DFT results

Crystal & System & Theory & Remark & Diffusion activation energy Q = E$_{f}$ + E$_{m}$ along [$\bar{1}$10], stoichiometric crystal at 300 °C [eV] & Activation energy Q for diffusion transverse to [$\bar{1}$10], formation plus migration, at exact stoichiometry and 300 °C [eV] \\
\hline
the Si vacancy on Mo/Si-terminated C11b MoSi2(110) & ideal cut & r²SCAN & this method missed its lab check on pure metals' adatoms; this ideal face wouldn't be stable in equilibrium; may not be converged with the cell's size & 1.76 & 1.84 \\